Computed values

r2SCAN+rVV10 with HSE06 band edges run on Ir(111) on ZrSiO4(101) (zircon structure) finished: Schottky barrier Φn = 3.68 eV